- BaSr2As4 (space group Fdd2): r2SCAN and r2SCAN+rVV10 highest infrared-active longitudinal optical mode frequency 243 1/cm
- bismuth selenobromide (BiSeBr) (space group Pnma): r2SCAN and r2SCAN+rVV10 highest infrared-active longitudinal optical mode frequency 196 1/cm
- Nd$_3$Si$_2$S$_8$Br (space group C2/c): r2SCAN highest infrared-active longitudinal optical mode frequency 579 1/cm
- RbLaSi(CN2)4 (space group I-4): r2SCAN highest infrared-active longitudinal optical mode frequency 2256 1/cm
- strontium nitride hydride (Sr$_2$NH) (space group R$\bar{3}$m): r2SCAN highest infrared-active longitudinal optical mode frequency 843 1/cm
- ZnAl$_2$Te$_3$Se (space group P1): r2SCAN and r2SCAN+rVV10 highest infrared-active longitudinal optical mode frequency 361 1/cm
- Li$_2$MgBr$_4$ (space group Cmmm): r2SCAN highest infrared-active longitudinal optical mode frequency 343 1/cm
- Na$_2$MoO$_2$F$_4$ (space group P2$_1$/c): r2SCAN highest infrared-active longitudinal optical mode frequency 1024 1/cm
- Sr2CaMoO6 (space group P21/c): r2SCAN highest infrared-active longitudinal optical mode frequency 732 1/cm
- Ba3BPS7 (space group Pnma): r2SCAN and r2SCAN+rVV10 highest infrared-active longitudinal optical mode frequency 870 1/cm
- Cd4Te3Se (space group P-43m): r2SCAN and r2SCAN+rVV10 highest infrared-active longitudinal optical mode frequency 182 1/cm
- Ca3WO6 (space group R-3): r2SCAN highest infrared-active longitudinal optical mode frequency 731 1/cm